First-principles data

Compound & System & Functional & Remark & E$_{seg}$ (layer 6 → top layer), negative if favorable [eV] & E$_{seg}$ (layer 6 → layer 2), negative if favorable [eV] & E(layer 3) − E(layer 6) [eV] & Layer-6-to-layer-4 segregation energy, negative values favour segregation [eV] \\
\hline
clean InP (110) & neutral B atom on In's site, surface supercell of 1.47 nm² & rev-vdW-DF2//r²SCAN+rVV10 & r2SCAN+rVV10 missed its lab check & -0.37 & -0.29 & -0.11 & -0.05 \\